Calculated properties

Q: What does DFT-HSE06 give for BaMgPd2Al2 [P-3m1]?
A: The K_0 is 59 GPa.

Q: What does DFT-PBEsol give for CsRbK2Cd4As4 [C2/m]?
A: The K_0 is 28 GPa.

Task: estimate the SevenNet-0 (machine-learned potential) result for BaLaZnNbO6 [P1].
Answer: K_0 124 GPa

Task: estimate the PET-OMat-S (machine-learned potential) result for tetragonal Co2VSi3 [P-4m2].
Answer: K_0 164 GPa

Q: What does DFT-PBEsol give for tetragonal Sc2NbSi2 [P4/mbm]?
A: The K_0 is 123 GPa.

Task: estimate the BEEF-vdW result for rhombohedral CdTiBr6 [R-3].
Answer: K_0 20 GPa

Q: What does DFT-HSE06 give for NbTi2SiC4 [P3m1]?
A: The K_0 is 195 GPa.

Q: What does DFT-PBEsol give for cubic TiPdCuGa [F-43m]?
A: The K_0 is 165 GPa.

Q: What does DFT-PBEsol give for InBiS3 [Pnma]?
A: The K_0 is 41 GPa.

Task: estimate the MACE-MPA-0 (machine-learned potential) result for Zn4TeSe3 [Cm] (remark: doubtful: this method may have relaxed the cell to another structure than the given one).
Answer: K_0 17 GPa

Q: What does MACE-MPA-0 (machine-learned potential) give for NiCr2SnO6 [R3]?
A: The K_0 is 193 GPa.

Q: What does SevenNet-l3i5 (machine-learned potential) give for cubic TaNiCu4 [F-43m]?
A: The K_0 is 248 GPa.

Q: What does SevenNet-0 (machine-learned potential) give for rhombohedral CdHg2Zn2S5 [R3m]?
A: The K_0 is 54 GPa.

Task: estimate the SevenNet-l3i5+D3(BJ) (machine-learned potential) result for orthorhombic LiTiNO [Pmmn].
Answer: K_0 150 GPa

Q: What does DFT (LDA) give for Sn5Ge4Si [I-4]?
A: The K_0 is 58 GPa.

Task: estimate the SevenNet-0 (machine-learned potential) result for monoclinic CdHg4SSeTe3 [Cm].
Answer: K_0 34 GPa

Q: What does DFT-PBEsol give for rhombohedral La2SnN [R-3m]?
A: The K_0 is 76 GPa.

Q: What does SevenNet-l3i5 (machine-learned potential) give for Hf3In3Al2 [P-62m] (remark: doubtful: it relaxed to a cell whose proportions differ from the given one's by over 8%)?
A: The K_0 is 91 GPa.

Q: What does vdW-DF2 give for cubic BaRaCaSO6 [F-43m]?
A: The K_0 is 106 GPa.

Task: estimate the PET-OMat-S (machine-learned potential) result for tetragonal Mo3Rh2Cu3 [P-4m2].
Answer: K_0 206 GPa

Task: estimate the rVV10 result for trigonal Ti2SSe3 [P-3m1].
Answer: K_0 39 GPa

Q: What does DFT-HSE06 give for hexagonal LaY3 [P-6m2]?
A: The K_0 is 37 GPa.

Q: What does PET-OMat-S (machine-learned potential) give for tetragonal Hf3TiPd2 [P4mm]?
A: The K_0 is 131 GPa.

Q: What does PET-MAD-S 1.6 (machine-learned potential) give for trigonal GaB5P6 [P31m]?
A: The K_0 is 152 GPa.

Task: estimate the DFT-PBEsol result for Li2GeSe3 [Cc].
Answer: K_0 29 GPa

Task: estimate the DFT-PBEsol result for tetragonal NiLi3 [P4/mmm].
Answer: K_0 31 GPa

Task: estimate the DFT-PBEsol result for rhombohedral PdAg2Sn4 [R-3m].
Answer: K_0 78 GPa

Task: estimate the DFT-r2SCAN result for ScWN3 [P21/m].
Answer: K_0 102 GPa

Task: estimate the DFT-PBEsol result for tetragonal Co4Pd3Pt [I4/mmm].
Answer: K_0 221 GPa

Q: What does DFT (LDA) give for tetragonal BaHgBiH [P4/nmm]?
A: The K_0 is 50 GPa.

Q: What does SevenNet-0 (machine-learned potential) give for rhombohedral PdAlO2 [R-3m]?
A: The K_0 is 201 GPa.

Q: What does DFT-PBEsol give for rhombohedral Sr2TlInCl6 [R3]?
A: The K_0 is 21 GPa.